{"formula": "fluorinated α-Al₂O₃(0001) with 5.1 singly coordinated and 5.1 bridging F per nm²", "case": "recoil ejection of Al from the surface, outward normal kick of 24.94 eV, Al site with 5 Al-O and 1 Al-F bonds to the surface, 3.24 Å down from the uppermost atom, 1.37 nm² surface cell at 0 K, one trajectory", "xc": "r²SCAN molecular dynamics", "kinetic energy of Al along the surface normal at t = 78.66 fs [eV]": 5.19, "kinetic energy of Al along the surface normal at t = 87.36 fs [eV]": 5.02}
{"formula": "F-covered AlN(0001), θ = 0.75 per top Al atom", "case": "recoil ejection of Al from the surface, outward normal kick of 18.23 eV, Al site with 3 Al-N and 2 Al-F bonds to the surface, 1.69 Å down from the uppermost atom, 1.00 nm² surface cell at 0 K, one trajectory", "xc": "r²SCAN molecular dynamics", "kinetic energy of Al along the surface normal at t = 4.78 fs [eV]": 16.68, "kinetic energy of Al along the surface normal at t = 9.96 fs [eV]": 13.07, "kinetic energy of Al along the surface normal at t = 14.83 fs [eV]": 10.83, "kinetic energy of Al along the surface normal at t = 21.13 fs [eV]": 9.41, "kinetic energy of Al along the surface normal at t = 26.78 fs [eV]": 8.21, "kinetic energy of Al along the surface normal at t = 34.02 fs [eV]": 7.15}
{"formula": "clean (100) surface of aluminum", "case": "recoil ejection of Al from the surface, 0 K, 1.27 nm² cell, one trajectory: Al kicked outward along the normal with 12.36 eV, 12 Al-Al bonds to the surface, 2.03 Å below the topmost atom", "xc": "r²SCAN molecular dynamics", "kinetic energy of Al along the surface normal at t = 51.96 fs [eV]": 4.48, "kinetic energy of Al along the surface normal at t = 60.12 fs [eV]": 3.94, "kinetic energy of Al along the surface normal at t = 70.64 fs [eV]": 3.33, "kinetic energy of Al along the surface normal at t = 80.14 fs [eV]": 2.87, "kinetic energy of Al along the surface normal at t = 92.55 fs [eV]": 2.37, "kinetic energy of Al along the surface normal at t = 106.24 fs [eV]": 1.94}